Calculated properties

We ran DFT-HSE06 on L10 IrTi (ε_[001] = -1.6%, uniaxial) and found that its calculated band gap is 0.0 eV. When unstrained IrTi (phase not stated) is measured, the band gap is 0 eV (a metal, no gap).